Computed values

| compound | space group | system | functional | remark | result |
|---|---|---|---|---|---|
| tungsten aluminum carbide W5Al2C3 | R-3m | Re_W (site 3 of 3), substituted fraction x = 1/20 | PBEsol | doubtful: the cells may differ in a second way, such as a distortion that only some of them made, so their differences needn't come from the stated change | ΔE_sub 0.2 eV |
| Sc2AsO | R-3m | Ge_As, substituted fraction x = 1/7 | r2SCAN+D3(BJ) | - | electronic density of states near the Fermi level (within about 0.4 eV) 0.365 states/eV per atom |
| platinum antimonide Pt7Sb | Fm-3m | - | SCAN | - | electronic density of states near the Fermi level (within about 0.4 eV) 0.967 states/eV per atom |
| A15 V3Ir | - | As_Ir, substituted fraction x = 1/8 | r²SCAN | - | ΔE_sub 0.6 eV |
| Y4CBiSb | Cmcm | - | MACE-MPA-0 (machine-learned potential) | - | K_0 62 GPa |
| Hf3ZrCN2 | R3m | O substituting for N (next to 6 Hf), 1 in 8 | HSE06 | doubtful: it includes the strain energy of another functional's geometry | ΔE_sub -1.3 eV |
| intermetallic CrAl12 | Im-3 | (001) facet, 3.7-Å-thick slab | rMS-RPBEl | doubtful: it includes the strain energy of another functional's geometry | specific surface energy 1.1 J m-2 |
| intermetallic Au2In3 | - | (0001) film, thickness of about 13 Å, with substitution of the outermost In by Sn | GAM | - | electronic density of states near the Fermi level (within about 0.2 eV) 0.533 states/eV per atom |
| intermetallic La2Zr3Zn2 | R3m | - | PBEsol | - | c33 102.7 GPa; c44 24.80 GPa; ν (Hill average) 0.303; speed of sound (longitudinal, polycrystalline) 3.946 km s⁻¹; speed of sound (shear waves, polycrystal) 2.099 km s⁻¹; Debye temperature (elastic) 243.3 K |
| Ga2TeS | - | sheet | HSE12s | - | CBM depth below vacuum 3.9 eV |
| CdSn4Se5 | I4/m | (100) surface, 9.3 Å film | r²SCAN | - | theoretical band gap 0.7 eV |
| IrSbTe | P2_13 | - | MS2 | - | hole eff. mass (directional harmonic avg.) 0.268 m_0 |
| intermetallic Co4PtNi3 | R3m | Mn_Co (site 2 of 4), dopant: Mn, 6.25% | r²SCAN | - | cell parameter a 2.552 Å; length of lattice vector c 49.16 Å; average of the 12 shortest interatomic distances from the doping site 2.546 Å; ΔV/V (per-atom volumes) 0.787 % |
| tungsten ruthenium boride WRuB4 | P-6m2 | (11-20) facet, 8.7-Å-thick slab | TM | - | work function Φ 4.8 eV |
| SnMoTe4 | P-6m2 | neutral Sn interstitial, 24-atom cell, from the pure elements | vdW-DF3-opt2 | doubtful: it includes the strain energy of another functional's geometry | defect formation enthalpy ΔH_f 0.2 eV |
| Si3GeSn2 | P3m1 | - | PBEsol | - | electronic density of states near the Fermi level (within about 0.4 eV) 0.194 states/eV per atom |
| calcium lanthanum silver germanide Ca2LaAg2Ge2 | R-3m | (11-20) facet, 4.6-Å-thick slab | PBEsol | - | specific surface energy 0.8 J m-2 |
| Ta2W2SSe7 | P3m1 | Sb substituting for Se (site 3 of 7), 1 in 21 | HSE06+D3(BJ) | - | electronic density of states near the Fermi level (within about 0.4 eV) 0.413 states/eV per atom |
| intermetallic Ru2IrCo4 | R3m | - | r²SCAN | - | electronic density of states near the Fermi level (within about 0.2 eV) 0.959 states/eV per atom; spin polarisation in the vicinity of the Fermi level -25.89 %; maximum atom-resolved spin moment 2.044 Bohr magnetons |
| Ba2AuCu | Pmc21 | neutral Ba vacancy (next to 4 Au and 3 Cu), 32-atom cell | BEEF-vdW | - | electronic density of states near the Fermi level (within about 0.4 eV) 0.675 states/eV per atom |
| intermetallic Ba9In4 | I4/m | (101) facet, 16.2-Å-thick slab | HSE06 | - | work function Φ 2.2 eV |
| intermetallic V6MoFe | P4/mmm | - | r²SCAN | - | electronic density of states near the Fermi level (within about 0.4 eV) 1.042 states/eV per atom |
| barium zinc phosphide BaZnP | C2/m | (010) facet, 12.5-Å-thick slab | HSEsol+SOC | doubtful: this k-mesh is coarse for a metal | CBM depth below vacuum 2.4 eV |
| intermetallic Pd4AgHg2 | Immm | - | PBEsol | - | electronic density of states near the Fermi level (within about 0.4 eV) 0.387 states/eV per atom; Voigt–Reuss–Hill shear modulus 44.76 GPa; aggregate Young's modulus Y (VRH) 122.6 GPa; highest zone-center phonon frequency of the computed cell 187.2 cm⁻¹; energy relative to the composition-weighted average of Pd4Ag3 and Pd4Hg3 in their Immm forms -20.00 meV atom⁻¹; ν (Hill average) 0.370 |
| intermetallic CaAg2Zn2 | I4/mmm | - | LDA | - | theoretical band gap 0.0 eV |
| intermetallic Sc5Ni2Sn | Fmmm | neutral V_Sc (3-fold site), 32-atom cell, μ_i = μ_i(pure element) | r²SCAN | - | defect formation enthalpy ΔH_f 2.1 eV |
| intermetallic Li2CuSn2 | - | (001) film, thickness of about 10 Å, with substitution of the outermost Li by In | r²SCAN | - | work function Φ 4.4 eV |
| yttrium zirconium germanide YZrGe | P4/nmm | (100) facet, 4.1-Å-thick slab | vdW-DF-cx | - | electronic density of states near the Fermi level (within about 0.2 eV) 1.549 states/eV per atom |
| intermetallic Ba2MgAg3Zn4 | P-4m2 | neutral Zn_i, 30-atom cell, μ_i = μ_i(pure element) | r²SCAN | doubtful | defect formation enthalpy ΔH_f 0.3 eV |
| intermetallic TaW3 | Immm | - | MACE-MPA-0 (machine-learned potential) | - | formation energy from the elements -0.1 eV/atom |
| vanadium molybdenum oxide V2MoO6 | P4_2/mnm | - | r2SCAN+rVV10 | doubtful: it includes the strain energy of another functional's geometry | formation energy from the elements -2.4 eV/atom |
| manganese aluminum silicide Mn2Al3Si2 | Cm | (010) facet, 7.5-Å-thick slab | PBEsol | - | specific surface energy 2.0 J m-2 |